Calculated properties

Task: estimate the r2SCAN result for the (010) surface of TiNi5 in Cmmm (21.1 Å film).
Answer: work function 4.5 eV

Q: What does PBEsol give for the (010) surface of AgCa2Cu2 in C2/c (11.1 Å film)?
A: The work function is 3.2 eV.

Task: estimate the PBEsol result for the (010) surface of Pb4SSe4Sn in C2/m (6.4 Å film).
Answer: work function 4.0 eV

Task: estimate the r2SCAN result for the (110) surface of Mn4Co3Ni in P4/mmm (10.0 Å film).
Answer: work function 4.3 eV

Q: What does r2SCAN give for the (10-10) surface of GdPdIn in P-62m (19.7 Å film)?
A: The work function is 3.3 eV.

Task: estimate the PBEsol result for the (10-10) surface of MgSr5 in R32 (8.1 Å film).
Answer: work function 2.6 eV

Task: estimate the r2SCAN result for the Sb_{Se} defect in a sheet of Se6Sn2Zr (1 in 24) (remark: doubtful).
Answer: work function 5.5 eV

Task: estimate the TASK result for the (110) surface of GaPt2SbZr2 in I-42d (8.8 Å film) (remark: doubtful).
Answer: work function 3.6 eV